First-principles data

Q: What does r2SCAN+rVV10 give for P4/nmm BiOCl(001) on R-3m Sr2NI(11-20)?
A: The work of separation per unit area is 0.356 J/m2, the shortest interatomic distance across the interface is 3.06 Å and the interface dipole potential step ΔV is 1.26 eV.

Q: What does r2SCAN+rVV10 give for W(110) on top of ZrN(001) (rock salt type)?
A: The interface separation energy is 3.39 J/m2, the W_adh (upper limit 2 × metal surface energy) is 3.39 J/m2, the angle of contact is 97.7 deg and the separation between the metal and substrate slabs is 2.36 Å.

Task: estimate the r2SCAN+rVV10 result for P4/nmm PbClF(001) on I-42m Cu2CdGeSe4(001).
Answer: work of separation per unit area 0.421 J/m2, shortest interatomic distance across the interface 2.68 Å and interface dipole potential step ΔV 0.189 eV

Q: What does r2SCAN+rVV10 give for Au(001) on top of Sr₂TiO₄(001) (K2NiF4 type) (remark: this method failed a lab check: a work of adhesion's change between two substrates)?
A: The interface separation energy is 0.890 J/m2, the W_adh (upper limit 2 × metal surface energy) is 0.888 J/m2 and the angle of contact is 111 deg.

Q: What does r2SCAN+rVV10 give for VNi₃(112) (I4/mmm)/Cu(111) (Fm3̄m)?
A: The work of separation per unit area is 4.42 J/m2, the shortest interatomic distance across the interface is 2.49 Å and the ΔΦ (VNi₃ relative to Cu) is 0.0871 eV.

Task: estimate the r2SCAN+rVV10 result for ZnGa₂O₄(111) (Fd3̄m)/4H SiC(101̄0).
Answer: work of separation per unit area 3.29 J/m2, shortest interatomic distance across the interface 1.71 Å and interface dipole potential step ΔV -3.51 eV

Task: estimate the r2SCAN+rVV10 result for Nb₃Si(100) (P4₂/n)/Nb₃Ge(100) (Pm3̄n).
Answer: work of separation per unit area 4.83 J/m2, shortest interatomic distance across the interface 2.52 Å and ΔΦ (Nb₃Si relative to Nb₃Ge) -0.0351 eV

Q: What does r2SCAN+rVV10 give for Pm-3m Ba3SnO(100) on P6/mmm ThIr5(10-10)?
A: The work of separation per unit area is 2.37 J/m2, the shortest interatomic distance across the interface is 2.95 Å and the ΔΦ (Ba₃SnO relative to ThIr₅) is -3.00 eV.

Q: What does r2SCAN+rVV10 give for F-43m ZnTe(110) on Pnma SrGd2O4(001)?
A: The work of separation per unit area is 0.525 J/m2, the shortest interatomic distance across the interface is 1.93 Å and the interface dipole potential step ΔV is 0.948 eV.

Task: estimate the r2SCAN+rVV10 result for Pm-3m Mg3NF3(100) on P-3m1 CaMg2N2(0001).
Answer: work of separation per unit area 1.11 J/m2, shortest interatomic distance across the interface 1.99 Å and interface dipole potential step ΔV -0.168 eV

Q: What does r2SCAN+rVV10 give for MgO(100) (Fm3̄m)/La₂O₂Se(011̄1) (P3̄m1), coincidence cell 2?
A: The work of separation per unit area is 0.558 J/m2, the shortest interatomic distance across the interface is 2.11 Å and the interface dipole potential step ΔV is -0.0884 eV.

Q: What does r2SCAN+rVV10 give for Re(0001) on TiO2-ended BaTiO3(001) (cubic perovskite structure) (remark: this method failed a lab check: a work of adhesion's change between two substrates)?
A: The interface separation energy is 2.05 J/m2, the W_adh (upper limit 2 × metal surface energy) is 2.05 J/m2 and the angle of contact is 111 deg.

Task: estimate the r2SCAN+rVV10 result for Fm-3m SrS(100) on F-43m ZnTe(100).
Answer: work of separation per unit area 0.690 J/m2, shortest interatomic distance across the interface 2.36 Å and interface dipole potential step ΔV -1.72 eV

Q: What does r2SCAN+rVV10 give for NiSi(001) (Pnma)/Ga₂O₃(011̄2) (R3̄c) (remark: this method failed a lab check: work of separation)?
A: The work of separation per unit area is 1.95 J/m2.

Q: What does r2SCAN+rVV10 give for AlSb(110) (F4̄3m)/ScPdSb(110) (F4̄3m)?
A: The work of separation per unit area is 1.87 J/m2, the shortest interatomic distance across the interface is 2.68 Å and the interface dipole potential step ΔV is 0.0658 eV.

Q: What does r2SCAN+rVV10 give for Mg(0001) (P6₃/mmc)/Ti(0001) (P6₃/mmc), coincidence cell 4?
A: The work of separation per unit area is 2.53 J/m2, the shortest interatomic distance across the interface is 2.79 Å and the ΔΦ (Mg relative to Ti) is -0.862 eV.

Task: estimate the r2SCAN+rVV10 result for La₂O₃(110) (Ia3̄)/BP(110) (F4̄3m).
Answer: work of separation per unit area 0.880 J/m2, shortest interatomic distance across the interface 1.39 Å and interface dipole potential step ΔV -2.04 eV

Task: estimate the r2SCAN+rVV10 result for Cr₅B₃(101) (I4/mcm)/ZnSiAs₂(100) (I4̄2d), coincidence cell 2 (remark: this method failed a lab check: work of separation).
Answer: work of separation per unit area 2.91 J/m2

Task: estimate the r2SCAN+rVV10 result for BaF₂(111) (Fm3̄m)/ZnTe(111)A (F4̄3m), coincidence cell 3.
Answer: work of separation per unit area 0.628 J/m2, shortest interatomic distance across the interface 2.10 Å and interface dipole potential step ΔV -1.01 eV

Q: What does r2SCAN+rVV10 give for B(112̄0) (R3̄m)/BaTiO₃(110) (P4mm)?
A: The work of separation per unit area is 1.88 J/m2, the shortest interatomic distance across the interface is 1.36 Å and the interface dipole potential step ΔV is 0.672 eV.

Task: estimate the r2SCAN+rVV10 result for Fm-3m Xe(110) on I-42d AgInSe2(110).
Answer: work of separation per unit area 0.213 J/m2, shortest interatomic distance across the interface 3.59 Å and interface dipole potential step ΔV -0.427 eV

Q: What does r2SCAN+rVV10 give for CaMoO₄(112) (I4₁/a)/LaVO₄(001) (P2₁/c)?
A: The work of separation per unit area is 0.843 J/m2, the shortest interatomic distance across the interface is 2.31 Å and the interface dipole potential step ΔV is 0.0916 eV.

Task: estimate the r2SCAN+rVV10 result for La(0001) (P6₃/mmc)/ZnO(0001)A (P6₃mc) (remark: this method failed a lab check: work of separation).
Answer: work of separation per unit area 3.04 J/m2

Q: What does r2SCAN+rVV10 give for MgF₂(110) (P4₂/mnm)/ZnPtF₆(112̄0) (R3̄), coincidence cell 3?
A: The work of separation per unit area is 0.535 J/m2, the shortest interatomic distance across the interface is 1.93 Å and the interface dipole potential step ΔV is 0.318 eV.